{"formula": "monoclinic ZrO₂", "sg": "P2₁/c", "case": "substitutional N on the O site adjacent to substitutional F on the O site (N_O–F_O), charge -1, spin 1/2, on the O site with 4 Zr at a mean 2.21 Å and the O site with 3 Zr at a mean 2.09 Å, about C1 symmetry, nucleus: Zr with 7 O at 2.05 to 2.30 Å, 3.3 Å from the atom with the most spin", "xc": "r²SCAN on HSE06 geometries", "remark": "hardly checked against measurements for such a metal; much of the isotropic part may be the PAW potential's error; the isotropic part is numerically unsure by about 3 MHz; the orbital term is left out, and may be large; the isotropic part lacks core polarization; in a test radical the isotropic part was over 25% off the all-electron value", "⁹¹Zr isotropic hyperfine coupling constant [MHz]": 12.4}
{"formula": "otherwise H-covered 4H-SiC(0001)", "case": "reaction H(g) + SiH2Cl* → SiH2* + HCl(g) (abstraction by a radical) at a surface Si atom, a neighbouring Si bears H, 0.98 nm² cell", "xc": "rev-vdW-DF2//r²SCAN+rVV10", "remark": "r2SCAN+rVV10 missed its lab check on barriers", "barrier height referenced to the adsorbed state [eV]": 0.20, "ΔETS with reactants at infinite separation as reference [eV]": 0.17, "backward barrier from the adsorbed products [eV]": 0.59, "effective energy barrier including the desorption step (largest climb from any state to any later state) [eV]": 0.20}
{"formula": "OH adsorbed on Mo(321) precovered with 6.3 Br per nm²", "case": "1.11 nm² cell", "xc": "rev-vdW-DF2", "net QTAIM charge on the adsorbate [e]": -0.57, "ΔΦ_ads [eV]": -0.11, "wavenumber of the stiffest harmonic adsorbate mode [cm⁻¹]": 3625}
{"formula": "monoclinic HfO₂", "case": "interstitial H adjacent to substitutional Sn on the Hf site (Hᵢ–Sn_Hf), spin-polarized, total moment 0 μB at charge state -1 and 1 μB at charge state -2, not the lowest-energy structure but a metastable one at charge state -2", "xc": "HISS", "remark": "one charge is never the lowest (negative U); the pair isn't bound at some charges; such values missed their lab check", "Franck–Condon shift dFC in charge state -1, from the geometry of charge state -2 [eV]": 1.54, "HR factor, q = -1, starting at the q = -2 geometry": 29, "accepting-mode phonon energy ħΩ for charge state -1, along the -1/-2 configuration coordinate [meV]": 49, "accepting-mode phonon energy ħΩ for charge state -2, along the -1/-2 configuration coordinate [meV]": 40}
{"formula": "3C-GaP", "case": "interstitial H adjacent to substitutional N on the P site (Hᵢ–N_P), charge +1, C3v symmetry, atom: the defect's N, with 1 H and 3 Ga as neighbours", "xc": "r²SCAN", "ωE (stiffest axis, all other atoms clamped) [cm⁻¹]": 923, "Einstein-oscillator wavenumber ν̃_E for one atom vibrating along its second-stiffest axis in an otherwise rigid lattice [cm⁻¹]": 486, "ν̃_E (softest axis, all other atoms fixed) [cm⁻¹]": 486}
{"formula": "zinc-blende GaAs", "sg": "F-43m", "case": "Ga on As's site next to interstitial H, net spin 0 μB at charge +1 and 1 μB at charge 0", "xc": "r²SCAN", "remark": "the spin is unsure; such values missed their lab check", "emission linewidth at 0 K for electron capture by the +1 charge state [eV]": 0.12}
{"formula": "amorphous indium gallium oxide with an atomic In:Ga ratio of 1:1", "case": "O atom (bonded to 2 In and 1 Ga; 3.81 Å from the defect) at interstitial H (charge -1; as H on metal; nearest metals In at 1.8 Å, In at 2.1 Å, In at 3.1 Å, Ga at 3.3 Å and Ga at 3.3 Å)", "xc": "r²SCAN", "remark": "not checked against measurements; a learned potential made the glass; usually not the lowest form at this charge; includes a lasting rearrangement of the glass; without the cell's charged background, about 0.2 eV higher per unit of positive charge; with the core hole its sign may differ", "initial-state contribution to the O 1s binding energy shift from the average over O atoms in the defect-free film [eV]": -0.47, "ΔEB(O 1s, initial state) with respect to the same site in the defect-free cell [eV]": 0.09}
{"formula": "Be-substituted polar orthorhombic Hf₀.₅Zr₀.₅O₂ with Be on 3.12% of cation sites and 1.56% of the O sites vacant to compensate it", "case": "on a (001) polar-phase template at +2% epitaxial strain, in its own energetically favored orientation, one Zr₁₆Hf₁₅BeO₆₃ quasirandom configuration", "xc": "r²SCAN", "remark": "not checked against measurements", "shortest axis of the pseudocubic unit cell [angstrom]": 5.000, "pseudocubic lattice parameter bpc, with apc ≤ bpc ≤ cpc [angstrom]": 5.150, "largest pseudocubic lattice parameter [angstrom]": 5.366}
{"formula": "amorphous 1:4:1 indium-gallium-zinc oxide", "case": "O atom (bonded to 3 Ga and 1 Zn at 1.84 to 2.23 Å), quenched, defect-free, sample ID 8", "xc": "HSE06 on r²SCAN geometries", "remark": "such values missed their lab check; a learned potential made the glass", "NQCC C_Q for ¹⁷O [MHz]": 3.43}
{"formula": "H/Ge(111) at a coverage of one H on every top-layer Ge atom", "case": "etch step (*Ge)GeF3 + HF(g) + HF(g) → *GeH + GeF4(g) + HF(g) (HF breaking the last Ge-Ge back bond, with a second HF as the proton's relay; once the site has reacted with 2 HF), cell area 1.25 nm²", "xc": "RPBE//r²SCAN+rVV10", "remark": "r2SCAN+rVV10 missed its lab check on barriers; may include the relief of strain in an etched pit; other bonds change too", "backward barrier from the surface-bound products [eV]": 1.11}
{"formula": "AlN(10-10), with one OH on each top Al and one H on each top N", "case": "reaction O-H* + WF6 → O-WF5* + HF (first ligand exchange), 0.93 nm² cell", "xc": "ωB97M-V//r²SCAN+rVV10", "remark": "r2SCAN+rVV10 missed its lab check on barriers; other bonds change too", "barrier height referenced to the adsorbed state [eV]": 0.39, "effective energy barrier including the desorption step (largest climb from any state to any later state) [eV]": 0.67}
{"formula": "amorphous In-Ga-Zn oxide (In:Ga:Zn = 1:2:1)", "case": "In atom (with a share of the trapped electrons; neighbours O at 2.21, 2.25, 2.30, 2.31 and 2.32 Å; nearest metal Ga at 2.75 Å; 1.69 Å from the defect) at an O vacancy with one H 2.3 Å away (charge -1; as H on metal; the missing O was bonded to 1 In, 2 Ga and 1 Zn; the metals nearest to the vacant site are Ga at 1.6 Å, In at 1.7 Å, Ga at 2.5 Å, Zn at 2.6 Å and In at 3.7 Å)", "xc": "r²SCAN", "remark": "not checked against measurements; a learned potential made the glass; metals trap two of the electrons, and in HSE06 such forms are almost never as stable as charge +1; without the cell's charged background, about 0.2 eV higher per unit of positive charge; with the core hole its sign may differ", "initial-state contribution to the In 1s binding energy shift from the average over In atoms in the defect-free film [eV]": 0.05, "ΔEB(In 1s, initial state) with respect to the same site in the defect-free cell [eV]": 0.31}
{"formula": "interstitial Si near the interface of Si4O5N2 on Si(001)", "case": "1.2 Å into the Si from interface 1, bonded to 1 N + 1 O + 1 Si at charge +2, bonded to 1 N + 3 Si at charge 0", "xc": "r²SCAN", "remark": "one site in one model; shallow levels aren't counted", "most stable defect charge state with the Fermi energy at the top of the silicon valence band [e]": 2, "stable charge state at the Si CBM [e]": 0.00}
{"formula": "non-crystalline Al₂SiO₅", "case": "reaction Al-O + NH3 → Al-NH2 + H-O of one molecule with one Al-O bond, one bond selected for low TS and product energies, r = 1.72 Å, CN(attacked Al) = 4 O, CN(leaving O) = 2 Al, angle at the leaving atom 169°", "xc": "PBE0-D3(BJ) on r²SCAN+rVV10 geometries", "remark": "the same calculation in r2SCAN+rVV10 missed its lab check on reaction energies; a learned potential made the glass; other bonds change too; the search is unsure in glasses with a metal; the attacked bond doesn't fully break", "ΔEr with respect to the isolated gas molecule and the empty glass host (exothermic if < 0) [eV]": -1.28}
{"formula": "a-InGaZnO₄ obtained at a quenching rate of 270 K ps⁻¹", "case": "O atom (bonded to 2 In and 1 Ga; to 3 In and 1 Ga without the defect; 2.87 Å from the defect) at an O vacancy with one H 4.6 Å away (charge +1; as H on metal; the missing O was bonded to 1 In and 3 Zn; the metals nearest to the vacant site are Zn at 1.9 Å, Zn at 2.3 Å, In at 2.6 Å, Zn at 2.9 Å and Ga at 3.2 Å)", "xc": "LAK on r²SCAN geometries", "remark": "such values missed their lab check; a learned potential made the glass; includes a lasting rearrangement of the glass", "NQCC C_Q for ¹⁷O [MHz]": 5.06}
{"formula": "bare MgO(100) surface", "case": "C atom (bonded to 3 H and N; one of 4 alike) of intact adsorbed W(NtBu)2(NMe2)2, surface coverage 0.57 nm⁻²", "xc": "HSE06 ΔSCF on r²SCAN+rVV10 geometries", "remark": "not checked against measurements", "ΔEB(C 1s) w.r.t. C bonded to 3 H and N in gas-phase W(NtBu)2(NMe2)2 [eV]": -1.10}
{"formula": "amorphous gallium zinc oxide with an atomic Ga:Zn ratio of 5:1", "case": "O atom (neighbours Ga at 1.84 Å (which has 4 O), Ga at 1.89 Å (4 O), Ga at 1.92 Å (4 O); 2.33 Å from the defect) at an O vacancy (charge +2; the missing O was bonded to 3 Ga; nearest metals Ga at 1.9 Å, Ga at 2.2 Å, Ga at 2.3 Å, Ga at 3.0 Å and Ga at 3.5 Å)", "xc": "r²SCAN with a full core hole", "remark": "such values missed their lab check; a learned potential made the glass", "defect-induced shift of the same atom's O K-edge onset [eV]": 0.89, "O K-edge XANES centroid shift (same atom, with defect minus without) [eV]": 0.29}
{"formula": "the gas-phase dissociative electron attachment e⁻ + SbMe2Ph → SbMe2 + Ph⁻", "xc": "PBE0-D3(BJ)//ωB97X-D3(BJ)", "remark": "not checked against measurements", "0 K thermochemical limit for the reaction [eV]": 1.97}
{"formula": "Tb-doped tetragonal (P42/nmc) Hf₀.₅Zr₀.₅O₂ with Tb on 12.5% of cation sites and compensating vacancies on 3.12% of O sites", "case": "zero stress, one Hf₁₄Zr₁₄Tb₄O₆₂ special quasirandom structure (SQS)", "xc": "GGA-PBEsol", "remark": "the same calculation in r2SCAN+rVV10 missed its lab check; the tetragonal cell is distorted, and is tetragonal only on average; nearer to cubic than to tetragonal", "total energy difference with respect to the polar Pca2_1 polymorph [meV per formula unit]": -23.8}
{"formula": "Th diffusion in the Ir bulk", "xc": "r²SCAN+rVV10", "remark": "the same calculation in r2SCAN missed its lab check", "migration energy of the Th–vacancy pair on Ir sites [eV]": 2.64}
{"formula": "Ge–Ge bond breaking in GeH(OH)₂–GeH₃ by neutral HF accompanied by H₃O⁺ in aqueous medium, a molecular model of germanium", "case": "explicit solvation by 3 extra waters, 1 molar etchant in preassociated form, associative channel", "xc": "PBE0-D3(BJ)/SMD//B3LYP-D4", "remark": "this method missed its lab check; in ωB97M-V/SMD it lies below a neighboring minimum, so is no barrier from that side", "Gibbs activation energy ΔG‡ of TS1 measured from the separate reactants (2 H transfers with formation of the Ge-F bond, 25 °C) [kJ/mol]": 64.8}
{"formula": "wurtzite GaN", "sg": "P6₃mc", "case": "N interstitial adjacent to substitutional Mn on the Ga site (Nᵢ–Mn_Ga), charge 0, spin 5/2, about C1 symmetry, nucleus: Ga with 4 N at 1.91 to 1.98 Å, 3.36 Å from the atom with the most spin", "xc": "HSE", "remark": "a state with opposed spins is lower; not HSE06's ground state; the isotropic part lacks core polarization", "principal value of A(⁶⁹Ga) closest to zero [MHz]": 25.7, "intermediate-magnitude principal value of the ⁶⁹Ga hyperfine tensor [MHz]": 26.3, "⁶⁹Ga A-tensor eigenvalue of largest magnitude [MHz]": 38.5}
{"formula": "amorphous 2:1:2 indium-gallium-zinc oxide", "case": "In atom (bonded to 5 O; 2.58 Å from the defect) at an O vacancy (charge +2; the missing O was bonded to 1 In, 1 Ga and 2 Zn; nearest metals Ga at 2.1 Å, Zn at 2.4 Å, In at 2.6 Å, Zn at 2.8 Å and In at 3.1 Å)", "xc": "LAK on r²SCAN geometries", "remark": "such values missed their lab check, which had only other elements; a learned potential made the glass; includes a lasting rearrangement of the glass", "C_Q(¹¹⁵In) [MHz]": 181}
{"formula": "antipolar Hf₀.₅Zr₀.₅O₂ (orthorhombic, Pbca, No. 61) with site occupancies of 3.12% La (cation) and 1.56% F (anion)", "case": "zero stress, one Zr₁₆Hf₁₅LaO₆₃F special quasirandom structure (SQS)", "xc": "GGA-PBEsol", "remark": "not checked against measurements", "shortest axis of the pseudocubic unit cell [angstrom]": 5.032, "pseudocubic lattice parameter bpc, with apc ≤ bpc ≤ cpc [angstrom]": 5.083, "largest pseudocubic lattice parameter [angstrom]": 5.246}
{"formula": "Al(N(CH3)2)3 adsorbed on Al/Sc-terminated Al3Sc(111) precovered with 15.3 Al per nm²", "case": "supercell area of 2.03 nm²", "xc": "optB88-vdW//rev-vdW-DF2", "remark": "the same calculation in rev-vdW-DF2 missed its lab check on clean surfaces; the surface itself rearranges", "ΔE_ads (negative for stable adsorption) [eV]": -2.81, "change in adsorbate binding energy from the clean surface (positive = weakened, negative = strengthened) [eV]": -0.68}
{"formula": "the reaction Ta((CH3)3CN)(HN(CH3)2)(N(CH3)2)N* → Ta((CH3)3CN)(N(CH3)2)N* + HN(CH3)2* on N-terminated ε-TaN(10-11)", "xc": "r²SCAN+rVV10//rev-vdW-DF2", "remark": "the same calculation in rev-vdW-DF2 missed its lab check", "intrinsic activation energy of the surface step, from the adsorbed reactant [eV]": 0.96}
{"formula": "Ag", "sg": "Fm3̄m", "case": "freestanding 0.71-nm-thick (111)-oriented thin film, 3 atomic layers thick, top surface covered by an ordered nitrogen overlayer at 6.9 atoms nm⁻², T = 300 K, current ∥ [12̄1]", "xc": "RPBE on rescaled r²SCAN geometries", "remark": "not checked against measurements", "width-normalized ballistic conductance at ΔEF = -0.2 eV [G₀/nm]": 4.93, "width-normalized ballistic conductance at ΔEF = -0.1 eV [G₀/nm]": 4.67, "width-normalized ballistic conductance at ΔEF = +0.1 eV [G₀/nm]": 3.32, "width-normalized ballistic conductance at ΔEF = +0.2 eV [G₀/nm]": 3.83}
{"formula": "SiO₂ (amorphous, 1.4 free OH/nm²)", "case": "recoil ejection of Si(OH) from the surface, E_recoil = 20.29 eV applied to Si(OH) as a whole along the outward surface normal, 3 Si-O surface bonds, Si 1.05 Å below the topmost atom, 1.45 nm² cell, 0 K, single trajectory, desorbing fragment = kicked atoms and any ligands dragged along, minus those lost", "xc": "r²SCAN molecular dynamics", "remark": "a learned potential made the glass", "E⊥ of the departing fragment at 90.88 fs [eV]": 0.97, "E⊥ of the departing fragment at 126.61 fs [eV]": 0.21}
{"formula": "gas-phase ion-pair formation e⁻ + Te(OH)(OtBu) → Te(OtBu)⁺ + OH⁻ + e⁻", "xc": "r²SCAN-D4//ωB97X-D3(BJ)", "remark": "not checked against measurements", "0 K thermochemical limit for the reaction [eV]": 8.96}
{"formula": "diamond cubic Si", "sg": "Fd-3m", "case": "Al on Si's site next to Zn on Si's site, in its lowest form at each charge", "xc": "HSE", "P_min (q = -1, EF at VBM), lowest principal value of the elastic dipole tensor Pij (P > 0 for expansion) [eV]": -4.2, "intermediate principal component of the defect elastic dipole in charge state -1, Fermi energy at the valence-band maximum, positive for a defect that expands the host [eV]": 9.9, "maximum principal elastic dipole, charge -1, EF − E_VBM = 0 (positive for expansion) [eV]": 9.9}
{"formula": "HfS2 (P-3m1) with Re on 11.1% of the Hf sites (1.7×10²¹ cm⁻³)", "case": "bulk layered crystal, periodic array of neutral dopants, at the undoped r2SCAN+rVV10 lattice, no spin-orbit coupling", "xc": "HSE06 on r²SCAN+rVV10 geometries", "remark": "not checked against measurements", "mean energy of the second-lowest minority-spin rhenium d level in the conduction band above the valence band maximum [eV]": 3.62, "onset of the second-lowest minority-spin Re-d level in the conduction band above E_VBM [eV]": 3.62, "top of the second-lowest minority-spin Re d level in the conduction band above the valence band edge [eV]": 3.63, "filling of the second-lowest minority-spin Re d level in the conduction band [%]": 0.0, "Re weight of the second-lowest minority-spin Re d state in the conduction band [%]": 35}
{"formula": "short-circuited Ru(0001)/ZrO₂(111)/Ru(0001) capacitor with a polar Pca2_1 film", "case": "6 cation planes thick, hcp Ru strained to fit the film, abrupt single-domain model, polarization counted from cubic fluorite, with 1 O added for each outermost cation at its top interface, polarized toward the top interface, planes counted from the interface that the polarization points away from", "xc": "r²SCAN+rVV10", "remark": "not checked against measurements", "average cation charge from Bader analysis in cation layer 1 [e]": 2.58, "average cation charge from Bader analysis in cation layer 2 [e]": 2.68, "average cation charge from Bader analysis in cation layer 3 [e]": 2.68, "average cation charge from Bader analysis in cation layer 4 [e]": 2.68, "average cation charge from Bader analysis in cation layer 5 [e]": 2.68, "average cation charge from Bader analysis in cation layer 6 [e]": 2.67}